tungsten (Pm-3n), point defect Li_{W}, energetically preferred site among the inequivalent ones / r²SCAN / Bader charge of Li 0.83 e / magnetic moment of Li 0 μB / relaxation volume -3.2 Å³ / shortest Li-W distance 2.50 Å
NiSi2 (Fm-3m), Li migration by the vacancy mechanism, on Si's site, paired with a vacancy of Si / r²SCAN / Bader charge of Li (in the lowest state) 0.83 e / magnetic moment of Li (in the lowest state) 0 μB / relaxation volume (in the lowest state) -13.2 Å³ / shortest Li-Ni distance (in the lowest state) 2.43 Å / shortest Li-Si distance (in the lowest state) 2.63 Å
iridium monosilicide (Pnma), Li diffusion by exchange with a vacancy, Si-site species + V_Si pair, cell setting with b < a < c / r²SCAN / Bader charge of Li (in the lowest state) 0.85 e / magnetic moment of Li (in the lowest state) 0 μB / relaxation volume (in the lowest state) -3.5 Å³ / shortest Li-Ir distance (in the lowest state) 2.53 Å / shortest Li-Si distance (in the lowest state) 2.59 Å